First-principles data

At the vdW-DF-cx level, Y3Te4 (R3m, no. 160) shows a net spin moment of 0.00 μ_B/atom.